single gas-phase pair of neutral Kr and Rh atoms, for the lowest state found, signed by the polarity of the rhodium end by scalar-relativistic r²SCAN -> dipole moment at R = 0.7 Å 0.23 D, dipole moment at R = 0.8 Å -1.03 D, dipole moment at R = 0.9 Å -0.73 D, dipole moment at R = 1 Å 0.12 D, dipole moment at R = 1.1 Å 0.79 D, dipole moment at R = 1.2 Å 0.68 D
gaseous TiPh(NMe2)3 by PBE0-D3(BJ) -> dipole moment μ 1.86 D, E(HOMO) -6.25 eV, calculated energy difference between the LUMO and the HOMO 5.40 eV, zero-point vibrational correction 880.2 kJ/mol, standard-state entropy at 298 K 623 J/(mol K), wavenumber of the strongest IR-active mode in the harmonic approximation 2975 cm-1
single gas-phase pair of neutral Na and Sc atoms, for the lowest state found, signed by the polarity of the scandium end by scalar-relativistic r²SCAN -> dipole moment at R = 2.6 Å -2.32 D, dipole moment at R = 2.8 Å -1.54 D
gaseous Nb(CH3)3Cl by ωB97X-D3(BJ) -> total dipole moment 2.04 D
an isolated pair of neutral Se and Sb atoms, lowest electronic state found, positive if the Sb end is positive by scalar-relativistic r²SCAN -> dipole moment at R = 1.3 Å -0.90 D, dipole moment at R = 1.4 Å -0.81 D, dipole moment at R = 1.5 Å -0.66 D, dipole moment at R = 1.6 Å -0.45 D, dipole moment at R = 1.8 Å 0.10 D, dipole moment at R = 2 Å 0.72 D
gaseous TiCl3(NHEt) by PBE0-D3(BJ) -> dipole moment μ 3.74 D, E(HOMO) -7.95 eV, calculated energy difference between the LUMO and the HOMO 5.01 eV, zero-point vibrational correction 227.0 kJ/mol, standard-state entropy at 298 K 438 J/(mol K), wavenumber of the strongest IR-active mode in the harmonic approximation 515 cm-1
gaseous LuI, name: lutetium monoiodide by ωB97M-V without VV10//ωB97X-D3(BJ) -> permanent dipole moment 2.73 D
gaseous RhCp(CO)(NCMe), NCMe: acetonitrile by PBE0-D3(BJ) -> dipole moment μ 5.48 D, E(HOMO) -4.82 eV, calculated energy difference between the LUMO and the HOMO 4.25 eV, zero-point vibrational correction 366.4 kJ/mol, standard-state entropy at 298 K 463 J/(mol K), wavenumber of the strongest IR-active mode in the harmonic approximation 2061 cm-1
single gas-phase pair of neutral Ca and In atoms, for the lowest state found, signed by the polarity of the indium end by scalar-relativistic r²SCAN -> dipole moment at R = 0.6 Å -3.36 D, dipole moment at R = 0.7 Å -2.78 D, dipole moment at R = 0.8 Å -2.52 D, dipole moment at R = 0.9 Å -3.00 D, dipole moment at R = 1 Å -3.83 D, dipole moment at R = 1.1 Å -4.66 D
gaseous MnH(CO)3, name: tricarbonylhydridomanganese by ωB97M-V without VV10//ωB97X-D3(BJ) (remark: a ground state's spin is unsure) -> permanent dipole moment 1.77 D
gaseous CH3CH2OSiH2CH2SiH2CH3 by ωB97X-D3(BJ) -> total dipole moment 1.14 D
gaseous Al(SiH2Cl)(CH3)2 by ωB97X-D3(BJ) -> total dipole moment 2.67 D
single gas-phase pair of neutral Sn and Sb atoms, for the lowest state found, signed by the polarity of the antimony end by scalar-relativistic r²SCAN -> dipole moment at R = 0.8 Å -0.12 D, dipole moment at R = 0.9 Å 0.06 D, dipole moment at R = 1 Å 0.19 D, dipole moment at R = 1.1 Å 0.26 D, dipole moment at R = 1.2 Å 0.21 D, dipole moment at R = 1.3 Å 0.11 D
single gas-phase pair of neutral Cr and Sb atoms, for the lowest state found, signed by the polarity of the antimony end by scalar-relativistic r²SCAN -> dipole moment at R = 2.2 Å -3.56 D, dipole moment at R = 2.4 Å -3.65 D
gaseous GeCl3(OPh) by PBE0-D3(BJ) -> dipole moment μ 1.44 D, E(HOMO) -7.25 eV, calculated energy difference between the LUMO and the HOMO 5.21 eV, zero-point vibrational correction 261.6 kJ/mol, standard-state entropy at 298 K 458 J/(mol K), wavenumber of the strongest IR-active mode in the harmonic approximation 1254 cm-1
gaseous Ir(dmap)3, dmap: 1-dimethylamino-2-propoxo by PBE0-D3(BJ) -> dipole moment μ 6.95 D, E(HOMO) -4.51 eV, calculated energy difference between the LUMO and the HOMO 4.08 eV, zero-point vibrational correction 1373.7 kJ/mol, standard-state entropy at 298 K 674 J/(mol K), wavenumber of the strongest IR-active mode in the harmonic approximation 3030 cm-1
single gas-phase pair of neutral Ca and Ta atoms, for the lowest state found, signed by the polarity of the tantalum end by scalar-relativistic r²SCAN -> dipole moment at R = 1.3 Å -0.25 D, dipole moment at R = 1.4 Å -0.99 D, dipole moment at R = 1.5 Å -1.54 D, dipole moment at R = 1.6 Å -2.12 D, dipole moment at R = 1.8 Å -5.05 D, dipole moment at R = 2 Å -4.39 D
gaseous Co(C15H27Si)(C6H10) (C15H27Si has SMILES Cc1c(C)c([Si](C)(C)C(C)(C)C)[c-](C)c1C, C6H10 has SMILES C=C(C)C(=C)C), from the crystal with space group P-1, 2 formula units per primitive cell, hypothetical packing copied from the Rh analogue by rev-vdW-DF2 -> permanent dipole moment 1.87 D, average Co–C bond length 2.029 Å
single gas-phase pair of neutral Fe and As atoms, for the lowest state found, signed by the polarity of the arsenic end by scalar-relativistic r²SCAN -> dipole moment at R = 0.6 Å 2.08 D, dipole moment at R = 0.7 Å 0.91 D, dipole moment at R = 0.8 Å 0.80 D, dipole moment at R = 0.9 Å 0.23 D, dipole moment at R = 1 Å -0.74 D, dipole moment at R = 1.1 Å 1.70 D
gaseous YCp3, name: tris(cyclopentadienyl)yttrium by ωB97M-V without VV10//ωB97X-D3(BJ) -> permanent dipole moment 0.00 D
gaseous PtS, name: platinum monosulfide by ωB97M-V without VV10//ωB97X-D3(BJ) -> permanent dipole moment 2.11 D
gaseous Al(C2H5)2(CH3) by PBE0-D3(BJ) -> total dipole moment 0.10 D, HOMO energy (E$_{HOMO}$) -6.91 eV, calculated ε$_{LUMO}$ − ε$_{HOMO}$ 6.47 eV, vibrational energy at 0 K 430.2 kJ/mol, S$_{m}$° (T = 298 K) 420 J/(mol K)
gaseous [BMe2F]2 by PBE0-D3(BJ) -> dipole moment μ 0.03 D, E(HOMO) -8.64 eV, calculated energy difference between the LUMO and the HOMO 8.41 eV, zero-point vibrational correction 418.8 kJ/mol, standard-state entropy at 298 K 484 J/(mol K), wavenumber of the strongest IR-active mode in the harmonic approximation 1335 cm-1
gaseous Sc(MeCp)3 by PBE0-D3(BJ) -> dipole moment μ 0.82 D, E(HOMO) -5.19 eV, calculated energy difference between the LUMO and the HOMO 3.87 eV, zero-point vibrational correction 881.1 kJ/mol, standard-state entropy at 298 K 575 J/(mol K), wavenumber of the strongest IR-active mode in the harmonic approximation 798 cm-1
gaseous Ru(NHSi(NH2)3)Cp(CO)2 by ωB97X-D3(BJ) -> total dipole moment 2.96 D
single gas-phase pair of neutral S and Re atoms, for the lowest state found, signed by the polarity of the rhenium end by scalar-relativistic r²SCAN -> dipole moment at R = 2 Å 3.07 D
gaseous Hf(C13H14Si)(NMe2)2 (C13H14Si has SMILES c1c[cH-]c([Si]2(c3cc[cH-]c3)CCC2)c1), from the crystal with space group P-1, 2 formula units per primitive cell, hypothetical packing copied from the Zr analogue by rev-vdW-DF2 -> permanent dipole moment 0.13 D, average Hf–N bond length 2.075 Å, average Hf–C bond length 2.556 Å
an isolated pair of neutral H and Cl atoms, lowest electronic state found, positive if the Cl end is positive by scalar-relativistic r²SCAN -> dipole moment at R = 0.25 Å -0.31 D, dipole moment at R = 0.3 Å -0.28 D, dipole moment at R = 0.35 Å -0.30 D, dipole moment at R = 0.4 Å -0.37 D, dipole moment at R = 0.45 Å -0.43 D, dipole moment at R = 0.5 Å -0.48 D
an isolated pair of neutral N and Au atoms, lowest electronic state found, positive if the Au end is positive by scalar-relativistic r²SCAN -> dipole moment at R = 0.5 Å -1.01 D, dipole moment at R = 0.6 Å -3.38 D, dipole moment at R = 0.7 Å -2.67 D, dipole moment at R = 0.8 Å -2.39 D, dipole moment at R = 0.9 Å -2.03 D, dipole moment at R = 1 Å -1.45 D
gaseous [Al(SiH3)3]2 by PBE0-D3(BJ) -> dipole moment μ 0.90 D, E(HOMO) -7.18 eV, calculated energy difference between the LUMO and the HOMO 5.23 eV, zero-point vibrational correction 389.2 kJ/mol, standard-state entropy at 298 K 635 J/(mol K), wavenumber of the strongest IR-active mode in the harmonic approximation 846 cm-1
an isolated pair of neutral Cl and Sb atoms, lowest electronic state found, positive if the Sb end is positive by scalar-relativistic r²SCAN -> dipole moment at R = 2 Å 0.01 D, dipole moment at R = 2.2 Å 1.13 D
an isolated pair of neutral F and Mn atoms, lowest electronic state found, positive if the Mn end is positive by scalar-relativistic r²SCAN -> dipole moment at R = 0.125 Å -1.97 D, dipole moment at R = 0.15 Å -0.84 D, dipole moment at R = 0.2 Å 2.20 D, dipole moment at R = 0.25 Å 2.48 D, dipole moment at R = 0.3 Å 2.05 D, dipole moment at R = 0.35 Å 1.30 D